- 4H-SiC (space group No. 186), nitrogen–phosphorus complex (N_C–P_C), polytype 4H, defect charge 0, on two C sites with C–Si distances of 1.89 Å (×4) and 1.88–1.90 Å (×4), respectively: r2SCAN meta-GGA (remark: such values missed their lab check) C 1s XPS binding energy shift from the pristine host (initial-state approximation, one atom 5.6 Å away from the defect center) -0.21 eV